Calculated properties

| Crystal | Symmetry | System | Method | Result |
|---|---|---|---|---|
| CaBi2O4 | C2/m | - | PBEsol | volume 17.1 Å³/atom |
| TaNbCo | P4/nbm | superlattice with 2/2 periodicity | r2SCAN | density 12.00 g/cm³; mean distance to the nearest neighbour 2.561 Å; lattice constant a 6.077 Å; lattice constant c 9.977 Å; mean distance from Ta to its 15 nearest neighbours 2.970 Å; mean distance from Nb to its 15 nearest neighbours 2.977 Å |